Simulation summary

PBE0-D3(BJ) on r²SCAN+rVV10 geometries gives one Kr atom in amorphous SiO2 (at one cell's lowest site, centred 3.57 Å from the nearest atom of the undisturbed glass, closest contact Kr to O 3.58 Å) (remark: not checked against measurements; a learned potential made the glass) a solution energy (from the free gas, negative if bound) of -0.32 eV.
r²SCAN predicts that ZrO$_{2}$:Al,Ge (P21/c monoclinic), Al on 12.5% and Ge on 6.25% of cation sites, compensating vacancies on 3.12% of O sites (fully relaxed Zr$_{26}$Al$_{4}$Ge$_{2}$O$_{62}$ supercell, one special quasi-random structure) (remark: not checked against measurements; the polar phase is strongly distorted) has an energy relative to the polar Pca21 phase of -84.5 meV per formula unit.